Calculations on Li2MnF6 (lithium hexafluoromanganate(IV)) [P42/mnm] with PBE yield a shear modulus (VRH average) of 27.44 GPa, a Hill-averaged Young's modulus of 69.27 GPa, a C11 of 80.89 GPa, a C12 of 39.40 GPa, a C13 of 24.10 GPa and a C33 of 100.0 GPa.
With LDA, we obtain for Hf2PbBaO6 [P4/mmm] a shear modulus (VRH average) of 103.2 GPa, a Hill-averaged Young's modulus of 262.3 GPa, a C11 of 375.8 GPa, a C12 of 99.47 GPa and a C13 of 94.52 GPa.
With EAM (force field), we obtain for PdNi2Co [I-4m2] a shear modulus (VRH average) of 56.91 GPa, a Hill-averaged Young's modulus of 152.7 GPa, a C11 of 198.2 GPa, a C12 of 143.0 GPa, a C13 of 138.9 GPa and a C33 of 205.2 GPa.
With SevenNet-l3i5 (machine-learned potential), we obtain for Mo2TiC3 [P-6m2] a shear modulus (VRH average) of 124.2 GPa, a Hill-averaged Young's modulus of 331.2 GPa, a C11 of 502.0 GPa, a C12 of 258.3 GPa, a C13 of 194.0 GPa and a C33 of 697.7 GPa.
With PET-MAD-S 1.6 (machine-learned potential), we obtain for ZnSr2H6 [I4/mmm] a shear modulus (VRH average) of 26.67 GPa, a Hill-averaged Young's modulus of 65.64 GPa, a C11 of 85.41 GPa, a C12 of 5.85 GPa, a C13 of 31.86 GPa and a C33 of 55.69 GPa.
Calculations on AlYN2 [P-6m2] with MACE-MPA-0 (machine-learned potential) yield a shear modulus (VRH average) of 55.67 GPa, a Hill-averaged Young's modulus of 146.3 GPa, a C11 of 174.0 GPa, a C12 of 127.5 GPa, a C13 of 81.52 GPa and a C33 of 255.2 GPa.
With PET-MAD-S 1.6 (machine-learned potential), we obtain for YW6P4Cl4 [P-1] a shear modulus (VRH average) of 31.94 GPa and a Hill-averaged Young's modulus of 80.97 GPa.
Calculations on SnPbNa2 [P63/mmc] with PET-OMat-S (machine-learned potential) yield a shear modulus (VRH average) of 3.89 GPa, a Hill-averaged Young's modulus of 11.04 GPa, a C11 of 37.00 GPa, a C12 of 35.22 GPa, a C13 of 9.45 GPa and a C33 of 33.89 GPa.
Calculations on ZnHgSiSe4 [I-4] with PET-OMAD-S (machine-learned potential) yield a shear modulus (VRH average) of 17.52 GPa, a Hill-averaged Young's modulus of 45.08 GPa, a C11 of 51.78 GPa, a C12 of 19.56 GPa, a C13 of 31.41 GPa and a C33 of 50.74 GPa.
Calculations on SnSi5 [P3m1] with MACE-MPA-0 (machine-learned potential) yield a shear modulus (VRH average) of 35.64 GPa, a Hill-averaged Young's modulus of 92.51 GPa, a C11 of 127.2 GPa, a C12 of 50.90 GPa, a C13 of 45.57 GPa and a C33 of 148.8 GPa.
With PBEsol, we obtain for Zn2Mg3Se5 [I4/mmm] a shear modulus (VRH average) of 43.50 GPa, a Hill-averaged Young's modulus of 108.3 GPa, a C11 of 130.8 GPa, a C12 of 40.52 GPa, a C13 of 40.96 GPa and a C33 of 130.1 GPa.
Calculations on Ag3LiI4 [C2/m] with GFN1-xTB (tight binding) yield a shear modulus (VRH average) of 17.25 GPa and a Hill-averaged Young's modulus of 46.54 GPa.